DFT results

compound; system; theory; remark; As 3d5/2 BE (vs. E_vac of the adsorbate-free surface, one-point calibration to experiment) [eV]
bare (10-10) face of AlN; As atom (bonded to 3 H, and to Al of the surface) of intact adsorbed AsH3, at a coverage of 1.08/nm²; PBEsol ΔSCF on r2SCAN+rVV10 geometries; "its lab check passed, but had no case like this; its calibration, in a metal, may not carry over; at best metastable, as a reacted form is lower"; 48.34